First-principles data

MoMn2GeN (space group P4/mbm, No. 127)
functional: r2SCAN
rigidity modulus: 72.4 GPa
Young's modulus: 187 GPa
negative ratio of transverse to axial strain: 0.29
ρ: 7.80 g/cm^3
bulk modulus of elasticity: 143 GPa
A_U: 0.34

Cr-Pt compound Cr3Pt (space group Pm-3n, No. 223)
functional: r2SCAN
optical reflectivity R at 450 nm: 51 %
optical reflectivity R at 550 nm: 51 %
optical reflectivity R at 633 nm: 54 %
optical reflectivity R at 650 nm: 55 %